compound & system & method & remark & result \\
\hline
amorphous HfO$_2$ surface bearing 6.7 OH groups per nm² & reaction Hf(OiPr)4 → Hf(OiPr)3* + OiPr* (Hf(OiPr)4 = tetraisopropoxohafnium), 2.39 nm² of surface per supercell & optB88-vdW//r2SCAN+rVV10 & not checked against measurements; one patch of a glass that a learned potential made; other bonds change too & reaction energy to the adsorbed products, relative to the separated reactants -2.73 eV \\
bare TiN(100) surface & tricarbonyl(trimethylenemethane)ruthenium adsorbed on a full inhibitor layer of phenol (bound by phenol → C6H5O* + ½ H2; 5.6 per nm²), less one molecule per cell,, cell footprint 1.78 nm², gas pressure set to 10 Pa & transition-state theory on rev-vdW-DF2//r2SCAN+rVV10 & not checked against measurements; with estimated vibrations & lg θ$_{eq}$ for molecular adsorption at 250 °C, with no reactions considered -7.6 \\